DFT results

1. cubic AlLu2Pd (space group Fm-3m): r2SCAN net magnetization 0.00 μ_B/atom
2. tetragonal Br4CaRb2 (space group I4/mmm): HSE06 calculated smallest direct gap 5.49 eV